DFT results

According to r2SCAN-D4//ωB97X-D3(BJ), gaseous Re(OH)2⁻ (quintet, anion of: dihydroxorhenium) has a triplet energy relative to the quintet (without ZPE) of 0.15 eV.
According to B2GP-PLYP-D3(BJ)//ωB97X-D3(BJ), gaseous NbMe2⁻ (quintet, anion of: dimethylniobium) (remark: a ground state's spin is unsure) has a triplet energy relative to the quintet (without ZPE) of 0.10 eV.
At the B2GP-PLYP-D3(BJ)//ωB97X-D3(BJ) level, gaseous FeH2(CO) (name: carbonyldihydridoiron) (remark: a ground state's spin is unsure) shows a triplet energy relative to the quintet (without ZPE) of -0.03 eV.
According to PBE0-D3(BJ)//ωB97X-D3(BJ), gaseous WCl3⁻ (quintet, anion of: tungsten trichloride) (remark: the triplet is spin-contaminated, so the true gap may differ much) has a triplet energy relative to the quintet (without ZPE) of 0.57 eV.
At the PBE0-D3(BJ)//ωB97X-D3(BJ) level, gaseous RuMeF2⁺ (quintet, cation of: difluoro(methyl)ruthenium) (remark: a ground state's spin is unsure) shows a triplet energy relative to the quintet (without ZPE) of 0.22 eV.
At the B2GP-PLYP-D3(BJ)//ωB97X-D3(BJ) level, gaseous Fe(iPr-amd)⁻ (quintet, anion of: (N,N'-diisopropylacetamidinato)iron) (remark: the triplet is spin-contaminated, so the true gap may differ much) shows a triplet energy relative to the quintet (without ZPE) of 0.41 eV.
According to ωB97M-V//ωB97X-D3(BJ), gaseous IrF2⁺ (quintet, cation of: iridium difluoride) (remark: the triplet is spin-contaminated, so the true gap may differ much) has a triplet energy relative to the quintet (without ZPE) of 0.26 eV.
According to r2SCAN-D4//ωB97X-D3(BJ), gaseous Ru(Me-amd)⁻ (quintet, anion of: (N,N'-dimethylacetamidinato)ruthenium) (remark: the triplet is spin-contaminated, so the true gap may differ much) has a triplet energy relative to the quintet (without ZPE) of 0.36 eV.
At the PBE0-D3(BJ)//ωB97X-D3(BJ) level, gaseous RuF2(OH)⁻ (quintet, anion of: difluoro(hydroxo)ruthenium) (remark: a ground state's spin is unsure) shows a triplet energy relative to the quintet (without ZPE) of 0.02 eV.
At the r2SCAN-D4//ωB97X-D3(BJ) level, gaseous FeS (name: iron monosulfide) (remark: the triplet is spin-contaminated, so the true gap may differ much) shows a triplet energy relative to the quintet (without ZPE) of 0.89 eV.
At the PBE0-D3(BJ)//ωB97X-D3(BJ) level, gaseous Ru(OAc)⁻ (quintet, anion of: (acetato)ruthenium) (remark: the triplet is spin-contaminated, so the true gap may differ much) shows a triplet energy relative to the quintet (without ZPE) of 0.38 eV.
According to B2GP-PLYP-D3(BJ)//ωB97X-D3(BJ), gaseous FeI(CO)3⁺ (quintet, cation of: tricarbonyliodoiron) (remark: a ground state's spin is unsure) has a triplet energy relative to the quintet (without ZPE) of 0.21 eV.
According to ωB97M-V//ωB97X-D3(BJ), gaseous CoBr3 (name: cobalt tribromide) (remark: the triplet is spin-contaminated, so the true gap may differ much) has a triplet energy relative to the quintet (without ZPE) of 0.25 eV.
At the r2SCAN-D4//ωB97X-D3(BJ) level, gaseous CoBr2⁺ (quintet, cation of: cobalt dibromide) (remark: the triplet is spin-contaminated, so the true gap may differ much; a ground state's spin is unsure) shows a triplet energy relative to the quintet (without ZPE) of 0.84 eV.
According to PBE0-D3(BJ)//ωB97X-D3(BJ), gaseous OsBr⁻ (quintet, anion of: osmium monobromide) (remark: the triplet is spin-contaminated, so the true gap may differ much) has a triplet energy relative to the quintet (without ZPE) of 0.65 eV.
At the PBE0-D3(BJ)//ωB97X-D3(BJ) level, gaseous Mo(CO)(N2) (name: carbonyl(dinitrogen)molybdenum) (remark: a ground state's spin is unsure) shows a triplet energy relative to the quintet (without ZPE) of 0.21 eV.
At the B2GP-PLYP-D3(BJ)//ωB97X-D3(BJ) level, gaseous W(CO)(N2) (name: carbonyl(dinitrogen)tungsten) (remark: a ground state's spin is unsure) shows a triplet energy relative to the quintet (without ZPE) of -0.25 eV.
According to r2SCAN-D4//ωB97X-D3(BJ), gaseous FeOBr⁺ (quintet, cation of: bromooxoiron) (remark: the triplet is spin-contaminated, so the true gap may differ much) has a triplet energy relative to the quintet (without ZPE) of 0.66 eV.
At the r2SCAN-D4//ωB97X-D3(BJ) level, gaseous IrClBr⁺ (quintet, cation of: bromochloroiridium) (remark: a ground state's spin is unsure) shows a triplet energy relative to the quintet (without ZPE) of 0.26 eV.
According to r2SCAN-D4//ωB97X-D3(BJ), gaseous MoCl(PMe3)2⁺ (quintet, cation of: chlorobis(trimethylphosphine)molybdenum) has a triplet energy relative to the quintet (without ZPE) of 0.41 eV.
According to PBE0-D3(BJ)//ωB97X-D3(BJ), gaseous CoCl(NH2)⁺ (quintet, cation of: amidochlorocobalt) (remark: the triplet is spin-contaminated, so the true gap may differ much; a ground state's spin is unsure) has a triplet energy relative to the quintet (without ZPE) of 0.15 eV.
According to ωB97M-V//ωB97X-D3(BJ), gaseous V(NH2) (name: amidovanadium) (remark: the triplet is spin-contaminated, so the true gap may differ much) has a triplet energy relative to the quintet (without ZPE) of 0.40 eV.
At the B2GP-PLYP-D3(BJ)//ωB97X-D3(BJ) level, gaseous MoCpH2⁻ (quintet, anion of: (cyclopentadienyl)dihydridomolybdenum) shows a triplet energy relative to the quintet (without ZPE) of 0.08 eV.
At the PBE0-D3(BJ)//ωB97X-D3(BJ) level, gaseous Mn(CO)4⁺ (quintet, cation of: tetracarbonylmanganese) (remark: a ground state's spin is unsure) shows a triplet energy relative to the quintet (without ZPE) of 0.08 eV.
According to ωB97M-V//ωB97X-D3(BJ), gaseous WH3⁻ (quintet, anion of: tungsten trihydride) has a triplet energy relative to the quintet (without ZPE) of 0.50 eV.
At the B2GP-PLYP-D3(BJ)//ωB97X-D3(BJ) level, gaseous Fe(C4H6) (name: (butadiene)iron) (remark: the triplet is spin-contaminated, so the true gap may differ much) shows a triplet energy relative to the quintet (without ZPE) of 0.29 eV.
According to r2SCAN-D4//ωB97X-D3(BJ), gaseous OsF3⁻ (quintet, anion of: osmium trifluoride) has a triplet energy relative to the quintet (without ZPE) of 0.28 eV.
According to PBE0-D3(BJ)//ωB97X-D3(BJ), gaseous MnH(CO)2 (name: dicarbonylhydridomanganese) (remark: a ground state's spin is unsure) has a triplet energy relative to the quintet (without ZPE) of 0.36 eV.
According to B2GP-PLYP-D3(BJ)//ωB97X-D3(BJ), gaseous NiOF⁺ (quintet, cation of: fluorooxonickel) (remark: the triplet is spin-contaminated, so the true gap may differ much; a ground state's spin is unsure) has a triplet energy relative to the quintet (without ZPE) of 0.65 eV.
According to ωB97M-V//ωB97X-D3(BJ), gaseous Mo(CO)(NH3) (name: ammine(carbonyl)molybdenum) has a triplet energy relative to the quintet (without ZPE) of 0.36 eV.
At the B2GP-PLYP-D3(BJ)//ωB97X-D3(BJ) level, gaseous V(NEtMe)2⁻ (quintet, anion of: bis(ethylmethylamido)vanadium) (remark: the triplet is spin-contaminated, so the true gap may differ much) shows a triplet energy relative to the quintet (without ZPE) of 0.40 eV.
At the ωB97M-V//ωB97X-D3(BJ) level, gaseous CoCl2(NH3)⁺ (quintet, cation of: amminedichlorocobalt) (remark: the triplet is spin-contaminated, so the true gap may differ much) shows a triplet energy relative to the quintet (without ZPE) of 0.44 eV.